Computed values

Within transition-state theory on r²SCAN+rVV10, the reaction N-H* + SiH(NMe2)3 → N-SiH(NMe2)2* + HNMe2 (SiH(NMe2)3 = tris(dimethylamino)silane) on amorphous Si3N4 with 4.3 NH2 and 4.3 NH per nm² (1.16 nm² cell, gas at 10 Pa) (remark: this method missed its lab check on sticking probabilities; its edge-sharing tetrahedra may be unusually reactive; one patch of a glass that a learned potential made; the slab has a lower form) is found to have a log kb (base 10, backward reaction, s⁻¹) at 250 °C of -1.3 and a lg of the reactive collision probability at the surface at 250 °C of -11.6. The reaction [C2H3O2]* + MoOF4 → F* + [C2H3O2]MoOF3* at a full inhibitor layer of acetic acid (bound by AcOH → C2H3O2* + ½ H2; 5.6 per nm²) on bare TiN(100) surface (at a gas pressure of 10 Pa, in a 1.78 nm² simulation cell) was studied in transition-state theory on optB88-vdW//r²SCAN+rVV10 (remark: not checked against measurements; each molecule is taken to wait as the bound ion; with estimated vibrations), where its log kb (base 10, backward reaction, s⁻¹) at 400 °C equals 8.8. Within transition-state theory on rev-vdW-DF2//r²SCAN+rVV10, the reaction MoO2Cl2 → MoOCl2* + O* at a full inhibitor layer of methanethiol (bound by MeSH → CH3S* + ½ H2; 7.8 per nm²), less one molecule per cell, on clean molybdenum (110) surface (at a gas pressure of 10 Pa, in a 1.54 nm² simulation cell) (remark: not checked against measurements; a higher saddle may lie on the way; the inhibitors move aside, over an unknown barrier; with estimated vibrations) is found to have a log kb (base 10, backward reaction, s⁻¹) at 400 °C of 11.4 and a base-10 logarithm of the per-site forward rate in s⁻¹ at 400 °C, assuming no reverse reaction of 4.2. The reaction MoCl5 → MoCl4* + Cl* at a full inhibitor layer of trichloro(propyl)silane (bound by Si(nPr)Cl3 → SiC3H7* + 3 Cl*; 1.3 per nm²) on clean tungsten (110) surface (at a gas pressure of 10 Pa, in a 1.48 nm² simulation cell) was studied in transition-state theory on r²SCAN+rVV10 (remark: not checked against measurements; from a constrained structure, not a true saddle; other bonds change too; the inhibitors move aside, over an unknown barrier; with estimated vibrations), where its log kb (base 10, backward reaction, s⁻¹) at 400 °C equals 11.7. Within transition-state theory on optB88-vdW//r²SCAN+rVV10, the reaction O-H* + Ru(tmm)(CO)3 → O-Ru(CO)3(tmm·H)* (Ru(tmm)(CO)3 = tricarbonyl(trimethylenemethane)ruthenium) at a full inhibitor layer of trimethoxy(propyl)silane (bound by Si(nPr)(OMe)3 + H* → SiC5H13O2* + CH4O; 2.5 per nm²), less one molecule per cell, on a-HfO2 with a surface OH coverage of 6.7 per nm² (at a gas pressure of 10 Pa, in a 1.19 nm² simulation cell) (remark: not checked against measurements; one patch of a glass that a learned potential made; other bonds change too; with estimated vibrations) is found to have a log kb (base 10, backward reaction, s⁻¹) at 250 °C of -1.2. The reaction O-H* + BCl3 → O-BCl2* + HCl on a-Al2O3 with a surface OH coverage of 7.2 per nm² (at a gas pressure of 10 Pa, in a 1.11 nm² simulation cell) was studied in transition-state theory on HSE06-D3(BJ)//r²SCAN+rVV10 (remark: r2SCAN+rVV10 missed its lab check on sticking probabilities; a lower path may exist; one patch of a glass that a learned potential made; other bonds change too; the saddle may be that of another motion; the slab has a lower form; with estimated vibrations), where its log kb (base 10, backward reaction, s⁻¹) at 250 °C equals 7.8 and its lg of the reactive collision probability at the surface at 250 °C equals 0.0. Within transition-state theory on ωB97M-V//r²SCAN+rVV10, the reaction O-H* + Ru(PhEt)(Et-chd) → O-Ru(PhEt)(Et-chd·H)* (Ru(PhEt)(Et-chd) = (1-ethyl-1,4-cyclohexadiene)(ethylbenzene)ruthenium) at a full inhibitor layer of acetic acid (bound by AcOH + OH* → C2H3O2* + H2O; 0.7 per nm²) on methylated amorphous SiO2 (a model of SiOCH), with 2.8 Si-CH3 and 1.4 OH per nm² (1.45 nm² cell, gas at 10 Pa) (remark: not checked against measurements; one patch of a glass that a learned potential made; the slab may have a lower form; with estimated vibrations) is found to have a log kb (base 10, backward reaction, s⁻¹) at 250 °C of 4.7. Within transition-state theory on r²SCAN+rVV10, the reaction AlMe3 → AlMe2* + Me* (AlMe3 = trimethylaluminium) at a full inhibitor layer of aniline (bound by aniline → C6H6N* + ½ H2; 1.9 per nm²), less one molecule per cell, on clean ruthenium (0001) surface (at a gas pressure of 10 Pa, in a 1.57 nm² simulation cell) (remark: not checked against measurements; other bonds change too; with estimated vibrations) is found to have a log kb (base 10, backward reaction, s⁻¹) at 250 °C of 10.0 and a lg of the reactive collision probability at the surface at 250 °C of 0.0. Within transition-state theory on r²SCAN+rVV10, the reaction Ru(EtCp)2 → C14H17Ru* + H* (by C-H scission; Ru(EtCp)2 = bis(ethylcyclopentadienyl)ruthenium) at a full inhibitor layer of pyrrole (bound by pyrrole → C4H4N* + ½ H2; 4.0 per nm²) on clean copper (111) surface (at a gas pressure of 10 Pa, in a 1.48 nm² simulation cell) (remark: not checked against measurements; a product has no bond to the surface, and might desorb; with estimated vibrations) is found to have a log kb (base 10, backward reaction, s⁻¹) at 250 °C of 5.1.